DFT results

## substitutional Hf on an Ga site with added H near the amorphous Al2O3/amorphous InGa3Zn2O8 interface, 2.2 Å into the amorphous InGa3Zn2O8 from interface 1
r2SCAN meta-GGA results
remark: one site in one model; not checked against measurements
H dissociation energy to interstitial H 5.5 Å into a-InGa3Zn2O8, EF at the VBM of a-InGa3Zn2O8: -0.12 eV
H dissociation energy to interstitial H 5.5 Å into a-InGa3Zn2O8, EF at mid-gap of a-InGa3Zn2O8: -0.12 eV
binding energy (positive if bound) relative to interstitial H 5.5 Å into the amorphous InGa3Zn2O8, Fermi level at the CBM of amorphous InGa3Zn2O8: -0.12 eV